DFT results

* La2Fe4AsPN2 in Amm2: r²SCAN (remark: doubtful: two programs disagree under PBEsol) largest single-site spin moment (m_max) 2.905 μB
* Nb6Ru7 in R-3m: HSE calculated band-gap energy 0.00 eV
* InAuNiSn in P3m1, neutral In(i), 36-atom cell: HSE average DOS within approximately ±0.4 eV of the Fermi level 0.346 states/eV per atom
* HfV3Ga2N2 in P3m1, P(N) (next to 3 Hf and 3 V), 1 in 8: GGA-PBEsol (remark: doubtful) energy of substitution 2.82 eV
* ScBiS3 in P21/m: PET-OMat-S (machine-learned potential) formation enthalpy -1.11 eV per atom
* Cs2N3Br(100) in P4/mbm, 12.5 Å film: WC calculated band-gap energy 3.87 eV
* La3In4Ge in I4/mcm, neutral Va(In), 32-atom cell: optPBE-vdW average DOS within approximately ±0.4 eV of the Fermi level 0.705 states/eV per atom
* AgCuAl2S4(100) in I-42m, 8.0 Å film: r²SCAN calculated band-gap energy 1.14 eV
* Ba4LiAg3Cu4As8 in I-42m: GGA-PBEsol formation enthalpy -0.60 eV per atom
* ScAlN2(110) in P4/nmm, 10.8 Å film: HSE CBM depth below vacuum 2.37 eV
* V3Mo2(11-20) in R-3m, 6.3 Å film: r²SCAN avg. NN distance rNN 2.555 angstrom, slab thickness between the outermost nuclei 4.221 angstrom, shortest nearest-neighbor distance 2.540 angstrom
* Cs2GeSe4 in P-1, neutral Va(Ge), 28-atom cell, from the pure elements: GGA-PBEsol formation enthalpy 1.72 eV
* Zr5Mo in P4/mmm, Mn(Zr) (next to 4 Mo and 9 Zr), 1 in 20: HSE spin polarization near the Fermi level 6.61 %, total spin magnetic moment of the cell 0.278 μB, largest single-site spin moment (m_max) 4.240 μB
* Zr5Ti3N4 in Pmm2: r²SCAN a 3.209 angstrom, unit cell dimension b 7.378 angstrom, cell length c 7.500 angstrom
* Ti3SiO in Cmcm: SevenNet-l3i5 (machine-learned potential) Voigt–Reuss–Hill shear modulus 67.66 GPa, Young's modulus (Voigt–Reuss–Hill average) 178.9 GPa, Poisson's ratio νH in the Hill approximation 0.322, polycrystalline longitudinal sound velocity 7.354 km s⁻¹, isotropic aggregate VS 3.765 km s⁻¹, Debye temperature derived from elastic moduli 533.2 K
* YCuMo2O8 in P-1: PET-OMat-S (machine-learned potential) Voigt–Reuss–Hill shear modulus 42.52 GPa, Young's modulus (Voigt–Reuss–Hill average) 109.3 GPa, maximum phonon frequency at Γ (simulation cell) 815.8 1/cm, Poisson's ratio νH in the Hill approximation 0.286, polycrystalline longitudinal sound velocity 5.342 km s⁻¹, isotropic aggregate VS 2.925 km s⁻¹
* Zr2Nb5C3 in R-3m, neutral Va(Nb) (site 2 of 3), 40-atom cell, from the pure elements: MACE-MPA-0 (machine-learned potential) formation enthalpy 3.62 eV
* GeS2 in Fdd2, (010) surface, 15.0 Å film: optB88-vdW calculated direct band gap 1.579 eV
* Heusler FeCo2Ge in Fm-3m, Mg substituting for Co, 1 in 16: GGA-PBEsol (remark: doubtful) spin polarization near the Fermi level -63.87 %
* WTi5C4Si2 in P3m1, neutral Va(Ti) (site 5 of 5), 48-atom cell, from the pure elements: GAM (remark: doubtful: it includes the strain energy of another functional's geometry) formation enthalpy 5.95 eV
* 3R delafossite YCuO2, Nb(Cu), 25% Nb: HSE (remark: doubtful: the cells may differ in a second way, such as a distortion that only some of them made, so their differences needn't come from the stated change) calculated widest band gap in the vicinity of the Fermi level 0.388 eV, calculated energy of the lowest unoccupied state relative to the highest occupied state 0.231 eV, largest single-site spin moment (m_max) 1.422 μB [measured: undoped YCuO2 (phase not stated): optical gap = 3.5 eV]
* CsKSnF6 in P3m1: GGA-PBEsol mean electronic dielectric constant ε∞ 2.222, static refractive index n(0) averaged over directions 1.491, linear birefringence (e-ray index minus o-ray index) -0.015
* MnFe3PdNi in Pm, Au(Pd), 1 in 6: DFT-LDA (remark: doubtful: a reported test of magnetic order or of stability may not show what is said of it) total spin magnetic moment of the cell 72.71 μB, largest single-site spin moment (m_max) 3.040 μB
* Ti2Cr in I4/mmm: r2SCAN+rVV10 calculated band-gap energy 0.00 eV
* Bi2SbGaTe6 in Pm, ultrathin sheet, 1 layer: DFT-LDA (remark: doubtful) valence band maximum below the vacuum level 5.09 eV
* La4Te3S in R-3m, (11-20) surface, 6.5 Å film: r²SCAN E_surf 0.78 J m⁻²
* Ca6Al2O in C2/m, neutral O(i), 36-atom cell, from the pure elements: HSE (remark: doubtful: it includes the strain energy of another functional's geometry) formation enthalpy -6.28 eV
* CaLaIrCu(110) in Amm2, 8.6 Å film: PET-OMat-S (machine-learned potential) E_surf 0.75 J m⁻²
* Ti2V2N in P4/mmm: PET-OMAD-S (machine-learned potential) Voigt–Reuss–Hill shear modulus 76.21 GPa, Young's modulus (Voigt–Reuss–Hill average) 201.5 GPa, Poisson's ratio νH in the Hill approximation 0.322, polycrystalline longitudinal sound velocity 7.292 km s⁻¹, isotropic aggregate VS 3.734 km s⁻¹, Debye temperature derived from elastic moduli 531.5 K
* YPt2B in P3212, Ir(Pt), 1 in 18: HSE calculated energy of the lowest unoccupied state relative to the highest occupied state 0.000 eV
* SrFeO2Cl in C2/m, neutral O vacancy (3-fold site), 30-atom cell: HSE (remark: not the ground state) calculated energy of the lowest unoccupied state relative to the highest occupied state 0.885 eV, total spin magnetic moment of the cell 28 μB, largest single-site spin moment (m_max) 4.037 μB
* Y5SnSe4 in I4/m, I(Se), 1 in 12: HSE average DOS within approximately ±0.4 eV of the Fermi level 0.364 states/eV per atom